DFT results

## RaCeCl<sub>4</sub> (space group C2/c, No. 15)
r2SCAN+U results
electrons per atom (filled shells, Ce 5d): 1.5
band centre from the valence band top (filled shells, Ce 5d): -4.17 eV
electrons per atom (filled shells, Ce 4f): 1.4
band centre from the valence band top (filled shells, Ce 4f): -0.98 eV
electrons per atom (filled shells, Cl 3p): 5.6
band centre from the valence band top (filled shells, Cl 3p): -6.08 eV

## La<sub>6</sub>Ru<sub>2</sub>RhPt (space group R3, No. 146)
DFT-r2SCAN results
electrons per atom (filled shells, Rh 4d): 8.4
band centre from the Fermi level (filled shells, Rh 4d): -2.61 eV
electrons per atom (filled shells, Pt 5d): 8.9
band centre from the Fermi level (filled shells, Pt 5d): -3.77 eV

## Y6Sn2BiTe3 (space group C2/m)
r2SCAN+rVV10 results
electrons per atom (filled shells, Te 5p): 4.6
band centre from the Fermi level (filled shells, Te 5p): -4.12 eV

## Ba<sub>2</sub>CoIr (space group R3m, No. 160)
r2SCAN+rVV10 results
electrons per atom (filled shells, Ba 5p): 6.0
band centre from the Fermi level (filled shells, Ba 5p): -14.01 eV
electrons per atom (filled shells, Co 3d): 7.8
band centre from the Fermi level (filled shells, Co 3d): -2.60 eV
electrons per atom (filled shells, Ir 5d): 8.4
band centre from the Fermi level (filled shells, Ir 5d): -2.70 eV

## Cs2Tl2PtO6 (space group C2/m)
DFT-r2SCAN results
electrons per atom (filled shells, Pt 5d): 7.6
band centre from the valence band top (filled shells, Pt 5d): -3.47 eV
electrons per atom (filled shells, O 2p): 4.9
band centre from the valence band top (filled shells, O 2p): -2.66 eV

## Ba<sub>3</sub>Ga<sub>2</sub>Al<sub>3</sub> (space group Cmcm, No. 63)
DFT-r2SCAN results
electrons per atom (filled shells, Ba 5p): 5.9
band centre from the Fermi level (filled shells, Ba 5p): -13.97 eV
electrons per atom (filled shells, Ga 4s): 1.2
band centre from the Fermi level (filled shells, Ga 4s): -6.38 eV
electrons per atom (filled shells, Ga 4p): 2.8
band centre from the Fermi level (filled shells, Ga 4p): -2.35 eV

## ScTiAu<sub>4</sub>Ga<sub>2</sub> (space group P4/mmm, No. 123)
DFT-r2SCAN results
electrons per atom (filled shells, Sc 3d): 1.9
band centre from the Fermi level (filled shells, Sc 3d): -2.83 eV
electrons per atom (filled shells, Ti 3d): 2.9
band centre from the Fermi level (filled shells, Ti 3d): -2.27 eV
electrons per atom (filled shells, Au 5d): 9.6
band centre from the Fermi level (filled shells, Au 5d): -5.37 eV

## Sr2HgI4 (space group R-3m)
r2SCAN+rVV10 results
electrons per atom (filled shells, Hg 5d): 10
band centre from the valence band top (filled shells, Hg 5d): -3.94 eV
electrons per atom (filled shells, I 5p): 5.7
band centre from the valence band top (filled shells, I 5p): -1.73 eV

## AgAu2Bi (space group P4/mmm)
DFT-r2SCAN results
electrons per atom (filled shells, Ag 4d): 9.9
band centre from the Fermi level (filled shells, Ag 4d): -4.75 eV
electrons per atom (filled shells, Au 5d): 9.7
band centre from the Fermi level (filled shells, Au 5d): -4.40 eV
electrons per atom (filled shells, Bi 6s): 1.9
band centre from the Fermi level (filled shells, Bi 6s): -11.07 eV

## K<sub>5</sub>Np<sub>2</sub>F<sub>12</sub> (space group P-1, No. 2)
r2SCAN+U results
electrons per atom (filled shells, K 3p): 6.0
band centre from the Fermi level (filled shells, K 3p): -13.96 eV
electrons per atom (filled shells, Np 6d): 1.0
band centre from the Fermi level (filled shells, Np 6d): -6.21 eV
electrons per atom (filled shells, Np 5f): 3.8
band centre from the Fermi level (filled shells, Np 5f): -1.50 eV

## TlCuZrS<sub>3</sub> (space group Cmcm, No. 63)
DFT-r2SCAN results
electrons per atom (filled shells, Tl 6s): 1.9
band centre from the valence band top (filled shells, Tl 6s): -4.76 eV
electrons per atom (filled shells, Tl 6p): 0.9
electrons per atom (filled shells, Cu 3d): 9.6
band centre from the valence band top (filled shells, Cu 3d): -2.41 eV
electrons per atom (filled shells, Zr 4d): 2.7

## Ba<sub>2</sub>AgZn<sub>3</sub>In<sub>4</sub> (space group P-4m2, No. 115)
DFT-r2SCAN results
electrons per atom (filled shells, Ba 5p): 6.0
band centre from the Fermi level (filled shells, Ba 5p): -13.65 eV
electrons per atom (filled shells, Ag 4d): 9.8
band centre from the Fermi level (filled shells, Ag 4d): -4.95 eV
electrons per atom (filled shells, Zn 3d): 10
band centre from the Fermi level (filled shells, Zn 3d): -7.34 eV